Simulation summary

a C dangling bond (backed by three Si) with added O near the interface of SiO2 on the polar faces of 4H-SiC (0.9 Å into the 4H-SiC from interface 2, the C face, (000-1), of 4H-SiC against SiO2) was studied in r2SCAN meta-GGA (remark: one site in one model; shallow levels aren't counted; a lower structure may be missing; the passivant also bonds to other atoms), where its thermodynamically stable charge state with E_F at the 4H-SiC valence band maximum equals 1 e and its q at E_F = E_CBM (4H-SiC) equals -1 e.